First-principles data

NbNi6V in Pmm2
functional: DFT-r2SCAN
mean Bader basin volume V_Bader of Nb: 12.1 Å3
mean Bader basin volume V_Bader of V: 9.3 Å3
mean Bader basin volume V_Bader of Ni: 11.7 Å3